Computed values

We ran r²SCAN on Mn3O4 (I41/amd) and found that its magnetisation with non-collinear order allowed is 0.00 T and its energy of the FM state above the lowest magnetic order (collinear or noncollinear) is 85 meV per magnetic atom.